A Zn atom (neighbours O at 1.95, 1.96, 1.97 and 2.01 Å; H at 1.77 Å; nearest metal Zn at 2.92 Å; 1.77 Å from the defect) at interstitial H (charge 0; as H on metal; nearest metals Zn at 1.8 Å, Zn at 2.0 Å, In at 2.4 Å, Zn at 2.6 Å and In at 3.0 Å) in amorphous multicomponent oxide with In, Ga and Zn cations in a mole ratio of 1:1:4 was studied in HSE06 on r2SCAN geometries (remark: a learned potential made the glass; the structure isn't a minimum in HSE06; the isotropic part lacks core polarization; this form is never the stable one in HSE06), where its isotropic value of the ⁶⁷Zn hyperfine A tensor equals -62.4 MHz, its zinc-67 principal hyperfine parameter A of smallest magnitude equals -46.6 MHz, its principal ⁶⁷Zn hyperfine coupling constant of intermediate magnitude equals -64.3 MHz and its largest-magnitude principal value of the ⁶⁷Zn hyperfine tensor equals -76.4 MHz. A Zn atom (neighbours O at 1.98, 2.02 and 2.05 Å; H at 1.89 Å; nearest metal Zn at 2.82 Å; 1.89 Å from the defect) at an O vacancy holding two H (charge +1; as two H on metals; the missing O was bonded to 4 Zn; nearest metals Zn at 1.8 Å, Zn at 1.9 Å, Zn at 1.9 Å, Zn at 2.1 Å and Ga at 3.5 Å) in amorphous multicomponent oxide with In, Ga and Zn cations in a mole ratio of 5:1:6 was studied in LAK on r2SCAN geometries (remark: a learned potential made the glass; the structure isn't a minimum in HSE06; the isotropic part lacks core polarization; this form is never the stable one in HSE06), where its isotropic value of the ⁶⁷Zn hyperfine A tensor equals -8.1 MHz, its zinc-67 principal hyperfine parameter A of smallest magnitude equals -0.1 MHz, its principal ⁶⁷Zn hyperfine coupling constant of intermediate magnitude equals -11.4 MHz and its largest-magnitude principal value of the ⁶⁷Zn hyperfine tensor equals -13.0 MHz. Within LAK on r2SCAN geometries, a Zn atom (neighbours O at 1.89, 2.00, 2.05 and 2.06 Å; nearest metal In at 2.77 Å; 2.06 Å from the defect) at an O vacancy (charge +1; the missing O was bonded to 2 In and 1 Zn; nearest metals In at 2.0 Å, Zn at 2.1 Å, In at 2.3 Å, In at 3.1 Å and Zn at 3.8 Å) in amorphous InZnO_x (In/Zn = 1/1) (remark: not checked against measurements; a learned potential made the glass; it may ionize in a larger cell; the isotropic part lacks core polarization; this form is never the stable one in HSE06) is found to have an isotropic value of the ⁶⁷Zn hyperfine A tensor of -3.6 MHz, a zinc-67 principal hyperfine parameter A of smallest magnitude of -1.2 MHz, a principal ⁶⁷Zn hyperfine coupling constant of intermediate magnitude of -3.4 MHz and a largest-magnitude principal value of the ⁶⁷Zn hyperfine tensor of -6.2 MHz. A Zn atom (neighbours O at 1.92, 1.94 and 2.00 Å; nearest metal Ga at 2.86 Å; 3.33 Å from the defect) at an O vacancy holding one H (charge 0; as H on metal; the missing O was bonded to 1 In and 3 Zn; nearest metals Zn at 1.9 Å, Zn at 2.2 Å, In at 2.2 Å, Zn at 2.4 Å and Zn at 3.2 Å) in amorphous multicomponent oxide with In, Ga and Zn cations in a mole ratio of 2:1:3 was studied in r2SCAN (remark: not checked against measurements; a learned potential made the glass; it may ionize in a larger cell; the isotropic part lacks core polarization; this form is never the stable one in HSE06), where its isotropic value of the ⁶⁷Zn hyperfine A tensor equals 79.0 MHz, its zinc-67 principal hyperfine parameter A of smallest magnitude equals 69.0 MHz, its principal ⁶⁷Zn hyperfine coupling constant of intermediate magnitude equals 73.0 MHz and its largest-magnitude principal value of the ⁶⁷Zn hyperfine tensor equals 93.0 MHz. A Zn atom (neighbours O at 1.98, 2.00, 2.02 and 2.02 Å; nearest metal Zn at 2.78 Å; 5.06 Å from the defect) at an O vacancy (charge +1; the missing O was bonded to 1 In, 1 Ga and 1 Zn; nearest metals In at 1.8 Å, Zn at 2.0 Å, Ga at 2.8 Å, In at 3.6 Å and Zn at 4.0 Å) in amorphous InGaZnO4 of low density (4.75 g/cm³) was studied in r2SCAN (remark: not checked against measurements; a learned potential made the glass; the isotropic part lacks core polarization; this form is never the stable one in HSE06), where its isotropic value of the ⁶⁷Zn hyperfine A tensor equals 3.9 MHz, its zinc-67 principal hyperfine parameter A of smallest magnitude equals 2.9 MHz, its principal ⁶⁷Zn hyperfine coupling constant of intermediate magnitude equals 3.2 MHz and its largest-magnitude principal value of the ⁶⁷Zn hyperfine tensor equals 5.7 MHz. A Zn atom (neighbours O at 1.95, 1.97, 1.98 and 2.10 Å; nearest metal Zn at 2.69 Å; 5.27 Å from the defect) at an O vacancy (charge +1; the missing O was bonded to 4 Zn; nearest metals Zn at 1.8 Å, Zn at 1.9 Å, Zn at 2.4 Å, Zn at 3.0 Å and Zn at 3.1 Å) in amorphous Ga-Zn oxide (Ga:Zn = 1:5) was studied in HSE06 on r2SCAN geometries (remark: not checked against measurements; a learned potential made the glass; the isotropic part lacks core polarization; this form is never the stable one in HSE06), where its isotropic value of the ⁶⁷Zn hyperfine A tensor equals 9.6 MHz, its zinc-67 principal hyperfine parameter A of smallest magnitude equals 9.0 MHz, its principal ⁶⁷Zn hyperfine coupling constant of intermediate magnitude equals 9.2 MHz and its largest-magnitude principal value of the ⁶⁷Zn hyperfine tensor equals 10.5 MHz. A Zn atom (neighbours O at 1.92, 1.93, 1.95 and 2.23 Å; nearest metal Ga at 2.93 Å; 3.97 Å from the defect) at an O vacancy (charge +1; the missing O was bonded to 3 Ga; nearest metals Ga at 1.5 Å, Ga at 2.0 Å, Ga at 2.9 Å, Zn at 3.4 Å and Ga at 3.5 Å) in amorphous Ga-Zn oxide (Ga:Zn = 2:1) was studied in LAK on r2SCAN geometries (remark: not checked against measurements; a learned potential made the glass; the isotropic part lacks core polarization; this form is never the stable one in HSE06), where its isotropic value of the ⁶⁷Zn hyperfine A tensor equals 7.7 MHz, its zinc-67 principal hyperfine parameter A of smallest magnitude equals 7.1 MHz, its principal ⁶⁷Zn hyperfine coupling constant of intermediate magnitude equals 7.5 MHz and its largest-magnitude principal value of the ⁶⁷Zn hyperfine tensor equals 8.6 MHz. A Zn atom (neighbours O at 1.90, 1.96, 1.98 and 2.06 Å; nearest metal Zn at 3.00 Å; 2.45 Å from the defect) at an O vacancy holding two H (charge +1; as unbonded H and H on metal; the missing O was bonded to 3 Ga; nearest metals Ga at 1.7 Å, Ga at 2.1 Å, Ga at 2.5 Å, Ga at 3.0 Å and Ga at 3.4 Å) in amorphous GaZnO_x (Ga/Zn = 5/1) was studied in LAK on r2SCAN geometries (remark: a learned potential made the glass; the isotropic part lacks core polarization; this form is never the stable one in HSE06), where its isotropic value of the ⁶⁷Zn hyperfine A tensor equals -14.9 MHz, its zinc-67 principal hyperfine parameter A of smallest magnitude equals -13.7 MHz, its principal ⁶⁷Zn hyperfine coupling constant of intermediate magnitude equals -15.1 MHz and its largest-magnitude principal value of the ⁶⁷Zn hyperfine tensor equals -15.9 MHz. A Zn atom (neighbours O at 1.88, 1.90, 1.96 and 2.11 Å; nearest metal Zn at 2.89 Å; 4.42 Å from the defect) at interstitial H (charge 0; as H on metal; nearest metals Zn at 1.7 Å, Zn at 1.7 Å, Zn at 2.8 Å, Zn at 3.0 Å and Zn at 3.1 Å) in amorphous multicomponent oxide with In, Ga and Zn cations in a mole ratio of 1:3:6 was studied in LAK on r2SCAN geometries (remark: a learned potential made the glass; the structure isn't a minimum in HSE06; the isotropic part lacks core polarization; this form is never the stable one in HSE06), where its isotropic value of the ⁶⁷Zn hyperfine A tensor equals -27.7 MHz, its zinc-67 principal hyperfine parameter A of smallest magnitude equals -17.2 MHz, its principal ⁶⁷Zn hyperfine coupling constant of intermediate magnitude equals -27.1 MHz and its largest-magnitude principal value of the ⁶⁷Zn hyperfine tensor equals -38.8 MHz. Within r2SCAN, a Zn atom (neighbours O at 1.96, 2.01 and 2.06 Å; nearest metal Zn at 2.63 Å; 1.77 Å from the defect) with the most spin in its sphere at an O vacancy (charge +1; the missing O was bonded to 3 Zn; nearest metals Zn at 1.7 Å, Zn at 1.8 Å, Zn at 2.1 Å, Zn at 2.9 Å and Zn at 3.2 Å) in amorphous InZnO_x (In/Zn = 1/2) (remark: not checked against measurements; a learned potential made the glass; it may ionize in a larger cell; the isotropic part lacks core polarization; this form is never the stable one in HSE06) is found to have an isotropic value of the ⁶⁷Zn hyperfine A tensor of 285 MHz, a zinc-67 principal hyperfine parameter A of smallest magnitude of 274 MHz, a principal ⁶⁷Zn hyperfine coupling constant of intermediate magnitude of 278 MHz and a largest-magnitude principal value of the ⁶⁷Zn hyperfine tensor of 304 MHz. A Zn atom (neighbours O at 1.96, 1.96, 2.14, 2.25 and 2.45 Å; H at 2.00 Å; nearest metal Zn at 2.74 Å; 2.0 Å from the defect) at interstitial H (charge 0; as H on metal; nearest metals Zn at 1.7 Å, Zn at 2.0 Å, Zn at 2.2 Å, Zn at 2.7 Å and Zn at 2.8 Å) in amorphous InZnO_x (In/Zn = 1/3) was studied in LAK on r2SCAN geometries (remark: a learned potential made the glass; the structure isn't a minimum in HSE06; the isotropic part lacks core polarization; this form is never the stable one in HSE06), where its isotropic value of the ⁶⁷Zn hyperfine A tensor equals -24.5 MHz, its zinc-67 principal hyperfine parameter A of smallest magnitude equals -20.5 MHz, its principal ⁶⁷Zn hyperfine coupling constant of intermediate magnitude equals -25.0 MHz and its largest-magnitude principal value of the ⁶⁷Zn hyperfine tensor equals -27.9 MHz. Within r2SCAN, a Zn atom (neighbours O at 1.90, 1.94, 2.02 and 2.15 Å; nearest metal Ga at 3.05 Å; 6.2 Å from the defect) at an O vacancy holding one H (charge 0; as H on metal; the missing O was bonded to 1 Ga and 3 Zn; nearest metals Zn at 1.7 Å, Zn at 2.0 Å, Ga at 2.2 Å, Zn at 2.3 Å and Ga at 3.3 Å) in amorphous Ga-Zn oxide (Ga:Zn = 1:1) (remark: not checked against measurements; a learned potential made the glass; the isotropic part lacks core polarization; this form is never the stable one in HSE06) is found to have an isotropic value of the ⁶⁷Zn hyperfine A tensor of 20.7 MHz, a zinc-67 principal hyperfine parameter A of smallest magnitude of 19.8 MHz, a principal ⁶⁷Zn hyperfine coupling constant of intermediate magnitude of 20.1 MHz and a largest-magnitude principal value of the ⁶⁷Zn hyperfine tensor of 22.1 MHz. Within HSE06 on r2SCAN geometries, a Zn atom (neighbours O at 1.91, 1.97, 2.00 and 2.31 Å; nearest metal Ga at 2.82 Å; 2.06 Å from the defect) at an O vacancy (charge +1; the missing O was bonded to 2 Ga and 1 Zn; nearest metals Ga at 1.8 Å, Ga at 1.8 Å, Zn at 2.1 Å, Ga at 2.9 Å and Zn at 3.5 Å) in amorphous multicomponent oxide with In, Ga and Zn cations in a mole ratio of 1:3:2 (remark: not checked against measurements; a learned potential made the glass; the isotropic part lacks core polarization; this form is never the stable one in HSE06) is found to have an isotropic value of the ⁶⁷Zn hyperfine A tensor of -6.2 MHz, a zinc-67 principal hyperfine parameter A of smallest magnitude of 1.4 MHz, a principal ⁶⁷Zn hyperfine coupling constant of intermediate magnitude of -9.7 MHz and a largest-magnitude principal value of the ⁶⁷Zn hyperfine tensor of -10.3 MHz. Within r2SCAN, the metal with the most spin at an O vacancy (charge +1) in amorphous multicomponent oxide with In, Ga and Zn cations in a mole ratio of 5:1:3 (remark: not checked against measurements; a learned potential made the glass; the isotropic part lacks core polarization; such forms are almost never the stable ones; most sites may ionize in a larger cell) is found to have an isotropic ⁶⁷Zn hyperfine coupling (mean over 4 sites where that is Zn) of 310 MHz, an isotropic ⁶⁷Zn hyperfine coupling (lowest of 4 sites where that is Zn) of 239 MHz, an isotropic ⁶⁷Zn hyperfine coupling (highest of 4 sites where that is Zn) of 386 MHz and a scatter (1σ) of the isotropic ⁶⁷Zn hyperfine coupling (over 4 sites where that is Zn) of 78 MHz. A Zn atom (neighbours O at 1.93, 1.98, 2.01 and 2.08 Å; H at 1.70 Å; nearest metal In at 2.92 Å; 1.7 Å from the defect) at interstitial H (charge 0; as H on metal; nearest metals Zn at 1.7 Å, In at 2.5 Å, In at 2.7 Å, Zn at 2.9 Å and In at 3.1 Å) in amorphous In-Ga-Zn oxide (In:Ga:Zn = 4:1:1) was studied in HSE06 on r2SCAN geometries (remark: a learned potential made the glass; the structure isn't a minimum in HSE06; the isotropic part lacks core polarization; this form is never the stable one in HSE06), where its isotropic value of the ⁶⁷Zn hyperfine A tensor equals -51.0 MHz, its zinc-67 principal hyperfine parameter A of smallest magnitude equals -35.6 MHz, its principal ⁶⁷Zn hyperfine coupling constant of intermediate magnitude equals -51.3 MHz and its largest-magnitude principal value of the ⁶⁷Zn hyperfine tensor equals -66.0 MHz. Within LAK on r2SCAN geometries, a Zn atom (neighbours O at 1.87, 1.95, 2.02 and 2.11 Å; nearest metal Ga at 2.76 Å; 4.25 Å from the defect) at an O vacancy (charge +1; the missing O was bonded to 2 In and 1 Ga; nearest metals In at 2.1 Å, Ga at 2.5 Å, In at 2.6 Å, Zn at 3.1 Å and In at 4.0 Å) in amorphous multicomponent oxide with In, Ga and Zn cations in a mole ratio of 1:1:2 (remark: not checked against measurements; a learned potential made the glass; the isotropic part lacks core polarization; this form is never the stable one in HSE06) is found to have an isotropic value of the ⁶⁷Zn hyperfine A tensor of 31.7 MHz, a zinc-67 principal hyperfine parameter A of smallest magnitude of 30.4 MHz, a principal ⁶⁷Zn hyperfine coupling constant of intermediate magnitude of 30.8 MHz and a largest-magnitude principal value of the ⁶⁷Zn hyperfine tensor of 33.9 MHz. A Zn atom (neighbours O at 1.91, 1.91, 1.99 and 2.13 Å; H at 1.87 Å; nearest metal Zn at 2.98 Å; 1.87 Å from the defect) at interstitial H (charge 0; as H on metal; nearest metals Zn at 1.7 Å, Zn at 1.8 Å, Zn at 1.9 Å, Zn at 2.8 Å and Zn at 3.5 Å) in amorphous GaZnO_x (Ga/Zn = 1/2) was studied in HSE06 on r2SCAN geometries (remark: a learned potential made the glass; the structure isn't a minimum in HSE06; the isotropic part lacks core polarization; this form is never the stable one in HSE06), where its isotropic value of the ⁶⁷Zn hyperfine A tensor equals -22.6 MHz, its zinc-67 principal hyperfine parameter A of smallest magnitude equals -14.0 MHz, its principal ⁶⁷Zn hyperfine coupling constant of intermediate magnitude equals -23.4 MHz and its largest-magnitude principal value of the ⁶⁷Zn hyperfine tensor equals -30.2 MHz. Within r2SCAN, a Zn atom (neighbours O at 1.94, 1.97, 2.00, 2.17 and 2.35 Å; nearest metal Zn at 2.89 Å; 2.35 Å from the defect) at interstitial H (charge 0; as unbonded H; nearest metals Zn at 2.3 Å, Ga at 2.5 Å, Zn at 2.7 Å, Ga at 2.7 Å and In at 2.7 Å) in amorphous multicomponent oxide with In, Ga and Zn cations in a mole ratio of 1:2:1 (remark: a learned potential made the glass; the isotropic part lacks core polarization; this form is never the stable one in HSE06) is found to have an isotropic value of the ⁶⁷Zn hyperfine A tensor of -19.7 MHz, a zinc-67 principal hyperfine parameter A of smallest magnitude of -19.0 MHz, a principal ⁶⁷Zn hyperfine coupling constant of intermediate magnitude of -19.5 MHz and a largest-magnitude principal value of the ⁶⁷Zn hyperfine tensor of -20.7 MHz. Within r2SCAN, a Zn atom (neighbours O at 1.93, 1.93, 2.03 and 2.10 Å; nearest metal Ga at 2.74 Å; 2.23 Å from the defect) at an O vacancy (charge +1; the missing O was bonded to 2 In, 1 Ga and 1 Zn; nearest metals In at 1.9 Å, Zn at 2.2 Å, In at 2.4 Å, Ga at 2.6 Å and Ga at 3.7 Å) in amorphous multicomponent oxide with In, Ga and Zn cations in a mole ratio of 2:3:1 (remark: not checked against measurements; a learned potential made the glass; it may ionize in a larger cell; the isotropic part lacks core polarization; this form is never the stable one in HSE06) is found to have an isotropic value of the ⁶⁷Zn hyperfine A tensor of 24.7 MHz, a zinc-67 principal hyperfine parameter A of smallest magnitude of 21.9 MHz, a principal ⁶⁷Zn hyperfine coupling constant of intermediate magnitude of 23.9 MHz and a largest-magnitude principal value of the ⁶⁷Zn hyperfine tensor of 28.3 MHz. A Zn atom (neighbours O at 1.98, 2.00, 2.01 and 2.19 Å; H at 1.66 Å; nearest metal Ga at 3.02 Å; 1.66 Å from the defect) at interstitial H (charge 0; as H on metal; nearest metals Zn at 1.7 Å, Ga at 1.9 Å, In at 2.9 Å, Ga at 3.1 Å and In at 3.1 Å) in amorphous multicomponent oxide with In, Ga and Zn cations in a mole ratio of 2:2:1 was studied in LAK on r2SCAN geometries (remark: a learned potential made the glass; the structure isn't a minimum in HSE06; the isotropic part lacks core polarization; this form is never the stable one in HSE06), where its isotropic value of the ⁶⁷Zn hyperfine A tensor equals -24.9 MHz, its zinc-67 principal hyperfine parameter A of smallest magnitude equals -0.1 MHz, its principal ⁶⁷Zn hyperfine coupling constant of intermediate magnitude equals -35.8 MHz and its largest-magnitude principal value of the ⁶⁷Zn hyperfine tensor equals -38.7 MHz. Within LAK on r2SCAN geometries, a Zn atom (neighbours O at 1.94, 1.95 and 1.95 Å; nearest metal Zn at 2.81 Å; 2.3 Å from the defect) at an O vacancy (charge +1; the missing O was bonded to 4 Zn; nearest metals Zn at 1.8 Å, Zn at 2.1 Å, Zn at 2.3 Å, Zn at 2.6 Å and Zn at 3.6 Å) in amorphous InZnO_x (In/Zn = 1/5) (remark: not checked against measurements; a learned potential made the glass; it may ionize in a larger cell; the isotropic part lacks core polarization; this form is never the stable one in HSE06) is found to have an isotropic value of the ⁶⁷Zn hyperfine A tensor of 122 MHz, a zinc-67 principal hyperfine parameter A of smallest magnitude of 114 MHz, a principal ⁶⁷Zn hyperfine coupling constant of intermediate magnitude of 116 MHz and a largest-magnitude principal value of the ⁶⁷Zn hyperfine tensor of 137 MHz. A Zn atom (neighbours O at 1.89, 1.95, 2.07, 2.21 and 2.43 Å; H at 2.04 Å; nearest metal Ga at 2.81 Å; 2.04 Å from the defect) at interstitial H (charge 0; as H on metal; nearest metals Zn at 2.0 Å, Ga at 2.1 Å, Ga at 2.6 Å, Ga at 2.9 Å and Ga at 3.2 Å) in amorphous multicomponent oxide with In, Ga and Zn cations in a mole ratio of 1:4:1 was studied in r2SCAN (remark: a learned potential made the glass; the isotropic part lacks core polarization; this form is never the stable one in HSE06), where its isotropic value of the ⁶⁷Zn hyperfine A tensor equals -33.3 MHz, its zinc-67 principal hyperfine parameter A of smallest magnitude equals -24.2 MHz, its principal ⁶⁷Zn hyperfine coupling constant of intermediate magnitude equals -33.4 MHz and its largest-magnitude principal value of the ⁶⁷Zn hyperfine tensor equals -42.4 MHz.